Computed values

We ran LDA on CsBi₂ in No. 227 (remark: doubtful) and found that its density of states within about 0.4 eV of the Fermi level is 0.459 states/eV per atom. We ran GGA-PBE on a neutral native Al interstitial in InGaAl₂O₆ in No. 146 (40-atom cell) and found that its largest shift of a host atom is 0.893 Å. When CaZn₃Pd₂ in No. 65 is calculated with GGA-PBE, the formation energy is -0.5 eV/atom. We ran MACE-MPA-0 (machine-learned potential) on P substituting for Si (site 4 of 6) in ordered Ge₀.₄Si₀.₆ in No. 8 (1 in 18) and found that its substitution energy is -0.1 eV. When the (11-20) surface of ZrTiGe2 in P-6m2 (4.0 Å film) is calculated with GGA-PBE, the density of states within about 0.2 eV of the Fermi level is 1.050 states/eV per atom. We ran GGA-PBE on Sc2PtLi in Fm-3m and found that its formation energy is -0.7 eV/atom. We ran r²SCAN+D3(BJ)-ATM on a neutral vacancy on the Mg sublattice in MgZn₂Te₃ in No. 25 (24-atom cell) (remark: doubtful: the moment doesn't fit the electron count, so bands are partly filled on this k-mesh) and found that its calculated widest gap near the Fermi level is 1.548 eV and its calculated gap between filled and empty levels is 0.000 eV. We ran LDA on a (112̄0) slab of AlIr in No. 166 (8.4 Å film) and found that its mean distance to the nearest neighbour is 2.541 Å, its distance between the film's outermost nuclei is 7.166 Å and its shortest distance between two atoms is 2.469 Å. We ran GGA-PBEsol on a (010) slab of ScIn₂AlN₄ in No. 8 (3.4 Å film) and found that its surface energy is 1.3 J/m2. When a (010) slab of HfTiN in No. 31 (10.3 Å film) is calculated with GGA-PBE, the density of states within about 0.2 eV of the Fermi level is 0.909 states/eV per atom. We ran GGA-PBE on a neutral native B interstitial in β-iron monoboride in No. 62 (32-atom cell) and found that its largest shift of a host atom is 0.224 Å. We ran EAM (force field) on TiW₆ in No. 12 and found that its lowest optical phonon at the zone centre (negative if imaginary) is 84.68 cm⁻¹. We ran LDA on Cl substituting for Te in a sheet of HfTeS₂ (12.5% Cl) (remark: doubtful) and found that its work function is 5.3 eV. We ran PBE+D3(BJ) on a (110) slab of 3C-carborundum (13.9 Å film, hydrogen-capped) and found that its electron affinity is 3.4 eV. We ran PET-MAD-S 1.6+D3(BJ) (machine-learned potential) on a neutral vacancy on the Se sublattice in SnPtS₂Se₂ in No. 10 (24-atom cell, from the pure elements) and found that its formation energy is 2.1 eV. When La₃Te₂S in No. 139 is calculated with r²SCAN, the elastic Debye temperature is 229.3 K.